Computed values

With r2SCAN+D4, we obtain for HgIO$_6$Sc (P-31c, trigonal) a bulk modulus B of 114 GPa.
With r2SCAN meta-GGA, we obtain for Sr3Mg4Sn4 (Immm) a heat of formation of -0.6 eV/atom.
With r2SCAN meta-GGA, we obtain for As$_2$O$_9$Zr$_2$ (C2/m, monoclinic) a density of 4.26 g/cm³, an energy relative to competing phases of -18 meV/atom and an atomization energy per atom of 5.71 eV/atom.
Calculations on MgO$_{30}$Ti$_{12}$Zn$_5$ (P1, triclinic) with r2SCAN (on a learned potential's structures, which DFT didn't relax again where its forces were small, with any size correction from that potential's own relaxations) (remark: here with no correction for the supercell's size) yield an activation energy for oxygen migration by the vacancy mechanism along the most favourable path of 0.49 eV.